First-principles data

Li2IrO4 [C2/m] by r²SCAN → nearest neighbours (Ir–O) 1.84 Å, nearest neighbours (Li–O) 1.89 Å
tetragonal YHfRh2 [P4/mmm] by r²SCAN → bulk modulus 150 GPa
orthorhombic YNiSn2 [Pnma] by r²SCAN → electrons per atom (filled shells, Y 4d) 2.2, band centre from the Fermi level (filled shells, Y 4d) -2.38 eV, electrons per atom (filled shells, Ni 3d) 8.9, band centre from the Fermi level (filled shells, Ni 3d) -1.97 eV, electrons per atom (filled shells, Sn 5s) 1.4, band centre from the Fermi level (filled shells, Sn 5s) -7.57 eV
hexagonal Cs2KP [P6_3/mmc] by r2SCAN+rVV10 shifted to the HSE06 gap → refractive index at 589 nm (across c) 2.46, refractive index at 589 nm (along c) 3.24